First-principles data

Crystal; Space group; Theory; Interband ε_2 averaged over 800–2500 nm
NbTi2C; R-3m, No. 166; r²SCAN; 34
TaB2 (tantalum diboride); I41/amd, No. 141; r²SCAN; 43
Zn5RhHf6; Immm, No. 71; r²SCAN; 40
Ti4CuC2S; P-6m2; r²SCAN; 36
Sn2AuLa; Immm, No. 71; r²SCAN; 39
Ca5Ni2As; I4/mcm; r²SCAN; 22
AlBiSe2; C2/c, No. 15; r2SCAN+rVV10; 0.93
Al2NiY6; P-62m, No. 189; r²SCAN; 28